Calculated properties

Within rev-vdW-DF2//r2SCAN+rVV10, the reaction Ga(C2H5)2* → GaC2H5* + H* + C2H4(g) (β-hydride elimination; the group's β H atom goes to a surface Si atom that is three or more bonds from its site) at the two atoms of one dimer (Si-Ga(C2H5)2 and Si-H) on Si(001)-(2×1) with no spectator adsorbates around the reaction site (surface supercell of 2.36 nm²) (remark: not checked against measurements; the initial surface has a lower form; the surface rearranged as it relaxed) is found to have a reaction energy including product desorption of -0.03 eV and a reaction energy to the adsorbed products, before desorption of -0.40 eV. CoAl (cobalt aluminide) (Pm-3m) (under [111] uniaxial tensile stress) was studied in DFT-r2SCAN (remark: run without spin, though a magnetic state lies lower at the highest stress), where its Co-Al bond length (most elongated bond of this type) under a tensile strain of 0% equals 2.442 angstrom, its Co-Al bond length (most elongated bond of this type) under a tensile strain of 1% equals 2.466 angstrom, its Co-Al bond length (most elongated bond of this type) under a tensile strain of 2.5% equals 2.503 angstrom, its Co-Al bond length (most elongated bond of this type) under a tensile strain of 5% equals 2.564 angstrom, its Co-Al bond length (most elongated bond of this type) under a tensile strain of 7.5% equals 2.625 angstrom and its Co-Al bond length (most elongated bond of this type) under a tensile strain of 10% equals 2.686 angstrom. An O atom (bonded to 4 In at 2.06 to 2.36 Å) in In-Zn-O in the amorphous phase (In:Zn at. ratio 5:1) (pristine, quenched model 2) was studied in DFT-r2SCAN (remark: such values missed their lab check; a learned potential made the glass), where its ¹⁷O QCC (C_Q) equals -2.41 MHz and its electric field gradient asymmetry parameter equals 0.63. Within scalar-relativistic r2SCAN, a single gas-phase pair of neutral Be and Ag atoms (lowest-energy state found, with respect to the isolated atoms) (remark: not checked against measurements) is found to have a two-body interaction energy at 0.4 Å separation of 757.4 eV, a two-body interaction energy at 0.45 Å separation of 549.0 eV, a two-body interaction energy at 0.5 Å separation of 409.1 eV, a two-body interaction energy at 0.6 Å separation of 241.2 eV, a two-body interaction energy at 0.7 Å separation of 147.1 eV and a two-body interaction energy at 0.8 Å separation of 88.97 eV. An In atom (with a share of the trapped electrons; neighbours O at 2.06, 2.20, 2.32, 2.38 and 2.46 Å; nearest metal In at 2.96 Å; 2.99 Å from the defect) at interstitial H (charge -1; as a hydroxyl; nearest metals In at 2.4 Å, In at 2.5 Å, Ga at 2.8 Å, In at 2.9 Å and In at 3.0 Å) in In-Ga-O in the amorphous phase (In:Ga at. ratio 1:1) was studied in DFT-r2SCAN (remark: a learned potential made the glass; it may ionize in a larger cell; metals trap two of the electrons, and in HSE06 such forms are almost never as stable as charge +1; includes a lasting rearrangement of the glass), where its increase in s-electron count within the atomic sphere relative to the same atom without the defect equals 0.10. Within DFT-r2SCAN, a Ga atom (bonded to 4 O; 3.07 Å from the defect) at an O vacancy holding one H (charge +1; as H on metal; the missing O was bonded to 1 In, 1 Ga and 2 Zn; nearest metals Ga at 2.0 Å, Zn at 2.2 Å, Zn at 2.4 Å, In at 3.0 Å and Ga at 3.1 Å) in amorphous form of InGaZnO4 (remark: such values missed their lab check; a learned potential made the glass) is found to have a NQCC C_Q for Ga-71 of -14.5 MHz and an electric field gradient asymmetry parameter of 0.38. Within r2SCAN-D4//ωB97X-D3(BJ), the gas-phase dissociative ionization e⁻ + InMe(OAc) → In(OAc)⁺ + CH3 + 2 e⁻ (remark: not checked against measurements) is found to have a thermodynamic threshold energy at 0 K of 9.31 eV. Within r2SCAN+rVV10//rev-vdW-DF2, the reaction Mo(CH3NCH2)(N(CH3)2)3* → Mo(N(CH3)2)3* + CH3NCH2* on Si-terminated hexagonal MoSi2(10-11) (remark: the same calculation in rev-vdW-DF2 missed its lab check; no saddle, as the path falls straight to the products) is found to have an energy barrier of the proposed pathway from the adsorbed reactant of 0.10 eV.